Calculated properties

* monoclinic NaCl2 [C2/m, #12]: DFT-PBEsol mean distance d_avg of the 9 nearest atoms from the Na site 3.120 Å